Calculated properties

triclinic Rh3Y5 (P-1, no. 2) by r²SCAN -> electrons per atom (filled shells, Y 4d) 1.9, band centre from the Fermi level (filled shells, Y 4d) -2.05 eV, electrons per atom (filled shells, Rh 4d) 8.5, band centre from the Fermi level (filled shells, Rh 4d) -2.60 eV
ZrPdZn2 (F-43m) by r²SCAN -> permittivity at 633 nm (ε1) -1.8, permittivity at 633 nm (ε2) 15
triclinic C11H8Br2 (P-1, no. 2) by r2SCAN+rVV10 -> electron mass (at 7° from [101]) 0.64 m_e, electron mass (at 18° from [10−1]) 5.3 m_e, electron mass (at 12° from the normal to the ac plane) 9.0 m_e
tetragonal InCu2YBa2O7 (P4/mmm, no. 123) by r²SCAN -> Neel temperature 214 K, mean field temperature 372 K, Curie Weiss temperature -337 K, magnon bandwidth 485 meV, fastest magnon speed 140 km/s, slowest magnon speed 4.0 km/s
triclinic CrBiGeO5 (P-1, no. 2) by r2SCAN+U -> electron density of states mass 0.76 m_e, effective density of conduction states at 300 K 1.7e+19 per cm³, distance to the next conduction band of its spin 0.38 eV, hole mass 9.5 m_e, hole density of states mass 9.0 m_e, effective density of valence states at 300 K 6.8e+20 per cm³
tetragonal Al2ZnIr3 (P4/mmm, no. 123) by r²SCAN -> energy of formation -0.82 eV/atom
orthorhombic Al5Pt2Mg (Immm, no. 71) by r²SCAN -> shear modulus 31.8 GPa, Young's modulus 86.0 GPa, Poisson ratio 0.35, density 6.66 g/cm³, hydrostatic bulk modulus 88.1 GPa, universal anisotropy index 6.0
monoclinic UAgBa2O6 (C2/m, no. 12) by r2SCAN shifted to the HSE06 gap -> refractive index at 589 nm (along b) 0.78, refractive index at 589 nm (along c) 1.40, refractive index at 589 nm (perpendicular to the bc plane) 2.15
monoclinic Ba2B2O5 (barium pyroborate) (P2_1/c, no. 14) by r²SCAN -> hole mass (along c) 5.0 m_e, hole mass (along b) 9.3 m_e, hole mass (normal to the bc plane) 37 m_e
trigonal Na8K3Cs (P3m1, no. 156) by r²SCAN -> resistivity times mean free path along worst axis 33.3 ×10⁻¹⁶ Ω m²
RuPt5 (P4/mmm) by r²SCAN -> absorption of a small sphere in water (400 to 700 nm) 9.5 μm²/μm³, absorption of a small sphere in water (700 to 1350 nm) 1.6 μm²/μm³
NiRh4Zn2Sn (P4/mmm) by r²SCAN -> magnetisation 0.25 T, spin polarisation at Fermi level -28 %